{"formula": "Br6 Cs1 I3 Rb2", "sg": "No. 12", "xc": "PBEsol+D3(BJ)", "computed band gap E_g [eV]": 1.6}